DFT results

| Formula | System | Functional | Remark | Quadrupole coupling C_Q of ¹¹⁵In [MHz] |
|---|---|---|---|---|
| amorphous InGaZnO$_4$ cooled from the melt at 3 K/ps | In atom (bonded to 6 O; 3.40 Å from the defect) at an O vacancy holding one H (charge +1; as H on metal; the missing O was bonded to 2 Ga and 1 Zn; nearest metals Ga at 1.8 Å, Ga at 2.0 Å, Zn at 2.7 Å, Zn at 2.9 Å and Zn at 3.2 Å) | LAK on r2SCAN geometries | such values missed their lab check, which had only other elements; a learned potential made the glass | -135 |